Computed values

| formula | case | method | remark | result |
|---|---|---|---|---|
| SnS$_2$ monolayer supported on a polar α-In$_2$Se$_3$-like Al$_2$Se$_3$ monolayer | 1×1 overlayer on a 1×1 polar layer strained to match it, going from the state polarized away from SnS$_2$ to the state polarized toward it | rev-vdW-DF2 with spin-orbit coupling | not checked against measurements; rough, as the gap is nearly or fully closed | ΔVBO (SnS$_2$ VBM − polar-layer VBM) -1.050 eV; shift in CB offset, SnS$_2$ edge minus polar-layer edge -1.112 eV; atom-averaged electrostatic potential shift, SnS$_2$ minus polar layer 1.073 V |
| monolayer SnSe2 on a polar monolayer of α-In2Se3-type In2Te3 | 2×2 on √3×√3 cells, rotated by 30°, the polar layer strained to fit, as the polar layer's dipole switches from away from SnSe2 to toward it | HSE06 on r2SCAN+rVV10 geometries | not checked against measurements; rough, as the gap is nearly or fully closed | ΔVBO (SnSe$_2$ VBM − polar-layer VBM) -0.949 eV; atom-averaged electrostatic potential shift, SnSe$_2$ minus polar layer 0.944 V |